First-principles data

| crystal | space group | system | method | p-projected spin magnetization within the atom's PAW sphere [electrons] |
|---|---|---|---|---|
| alpha-Al2O3 | R-3c | C on Al's site next to La on Al's site, charge -2, spin 1/2, about C1 symmetry, nucleus: O with 1 C at 1.43 Å and 3 Al at 1.89 to 2.07 Å, 1.43 Å from the atom with the most spin | hybrid DFT (HSE06) | 0.029 |